DFT results

Within r2SCAN+rVV10 on rescaled rev-vdW-DF2 geometries, interstitially dissolved Cl in the subsurface region of CoSi2(110) terminated by Co and Si (1.2 Cl atoms/nm², most stable site 2.15 to 4.3 Å deep) (remark: the same calculation in rev-vdW-DF2 missed its lab check on pure metals; metastable, as a structure with a displaced host atom lies over 1 eV lower) is found to have an energy change on inserting one Cl atom into the solid from gaseous HCl with evolution of ½ H2 gas (negative if energy is released) of 5.33 eV and an energy difference ΔE with respect to Cl at the surface adsorption site of 6.49 eV.

Within BEEF-vdW on rescaled rev-vdW-DF2 geometries, Si-terminated Mo3Si(110) with subsurface interstitial S (1.5 S atoms/nm², most stable site up to 2.15 Å deep) (remark: the same calculation in rev-vdW-DF2 missed its lab check on pure metals; a host atom moved far off its site; metastable, as a structure with a displaced host atom lies lower) is found to have an energy of absorption of sulfur with respect to gaseous H2S minus H2 (negative when exothermic) of 2.83 eV and an energy difference ΔE with respect to S at the surface adsorption site of 4.52 eV.